Y2FeAl4Ga2 (I4/mmm, #139) was studied in DFT-r2SCAN (remark: doubtful), where its ΔE_f equals -0.47 eV atom⁻¹.

RuCo2Ni (P-6m2, #187) was studied in DFT-HSE06 (remark: doubtful: it includes the strain energy of another functional's geometry), where its ΔE_f equals 0.05 eV atom⁻¹.

Within DFT-r2SCAN, CoPd2 (Immm, #71) is found to have a compression modulus of 174 GPa.

Within MEAM (force field), the (0001) surface of PdNi2 (P-3m1) (12.4 Å film) is found to have a surface formation energy of 1.32 J m⁻².

the Pt3CuAl6 (11-20) surface (P3m1, #156) (film thickness 4.2 Å) was studied in DFT-PBEsol (remark: doubtful), where its density of states within about 0.2 eV of the Fermi energy equals 0.439 states/eV per atom.

LaNi2GeSb (P4/nmm, #129) was studied in DFT-HSE06, where its density of states within about 0.2 eV of the Fermi energy equals 0.336 states/eV per atom.

Within r2SCAN+D4, the fluorite PaO2 (111) surface (film thickness 12.5 Å) is found to have a WF of 2.49 eV.

Within BEEF-vdW, a (001) surface slab of La3RhSe2 (film thickness ~9 Å, plane indexed on the ordered lattice, S replacing the outermost Se atoms) is found to have a density of states within about 0.2 eV of the Fermi energy of 1.127 states/eV per atom.

Within DFT-PBEsol, the Zr2RuZn (110) surface (P4/mmm, #123) (film thickness 4.6 Å) is found to have a theoretical band gap E_g of 0.00 eV.

Pt2NiPdS8 (P-1, #2) was studied in rVV10, where its ΔE_f equals -0.40 eV atom⁻¹.

the Hf5CN4 (001) surface (I4/mmm, #139) (film thickness 11.3 Å) was studied in r2SCAN+SOC, where its density of states within about 0.2 eV of the Fermi energy equals 0.330 states/eV per atom.

The neutral point defect O_{i} in Ti6VMoC4 (R3m, #160) (24-atom supercell, elemental reference states) was studied in DFT-HSE06 (remark: doubtful: it includes the strain energy of another functional's geometry), where its defect formation enthalpy ΔH_f equals -5.85 eV.